Simulation summary

We ran PBE0-D3(BJ) on r²SCAN+rVV10 geometries on the reaction Si-CH3 + HF → Si-F + CH4 of one molecule with one Si-CH3 bond in Si22C22O33H66 model of organosilicate glass (SiCOH) with a methyl-to-silicon ratio of 1 (attack on Si bonded to 3 O and 1 C, cleaving one typical 1.84 Å bond to C that carries 3 H and 1 Si, at 110°, 111° and 112° to that bond) (remark: the same calculation in r2SCAN+rVV10 missed its lab check on reaction energies; the glass is a bond-switching model) and found that its reaction energy (from the free gas and the empty glass, with the by-product removed to the gas, negative if favourable) is -1.46 eV.
We ran r²SCAN molecular dynamics on one impact of a neutral 12 eV He atom on clean Si(100) (p(2×2), buckled dimers) (normal incidence, impact parameters 1.79 Å to top-layer Si and 0.84 Å to Si at depth 1.4 Å, slab at 0 K, depth measured from the topmost host atom, positive inward) (remark: one trajectory, not a mean) and found that its gain in potential energy (at 88.7 fs) is 1.89 eV.
When a C atom (in C11H24N3Zr; bonded to 3 H and N; one of 6 alike) of reacted ZrCp(NMe2)3 (turned into C11H24N3Zr (with H from the slab, on Ga and O)) on amorphous InGaZnO4 with 6.9 OH per nm² (coverage 0.86 per nm²) is calculated with r²SCAN on r²SCAN+rVV10 geometries (remark: one small patch, and a learned potential made the glass; the surface is metastable, as it has a lower form; other products may be lower), the Bader charge of C (ground state) is 0.37 e, the Bader charge of C (with the core hole, counting its charge) is -0.79 e, the adsorbate's gain of Bader electrons with the core hole (which overstates the charge transfer) is 0.10 and the range of the initial-state C 1s shifts over the like atoms (highest less lowest) is 0.34 eV.
When an O atom (bonded to 1 In and 2 Ga at 1.87 to 2.11 Å) (the higher in coupling of 2 such) in amorphous indium gallium oxide with an atomic In:Ga ratio of 1:5 (pristine, quenched model 1) is calculated with HSE06 on r²SCAN geometries (remark: such values missed their lab check; a learned potential made the glass), the quadrupole coupling C_Q of ¹⁷O is 5.48 MHz.